Formula & Symmetry & Functional & Result \\
\hline
calcium copper zinc phosphide (Ca3Cu2Zn2P4) & P-3m1 & BEEF-vdW & Hill-averaged shear modulus GH 46.34 GPa; isotropic Young's modulus in the Voigt–Reuss–Hill (VRH) scheme 112.8 GPa; second-order elastic constant C11 156.6 GPa; second-order elastic constant C12 40.18 GPa; second-order elastic constant C13 28.64 GPa \\
Mo-Pt-Ni compound Mo3PtNi2 & Cmmm & SCAN & computed E_gap 0.00 eV \\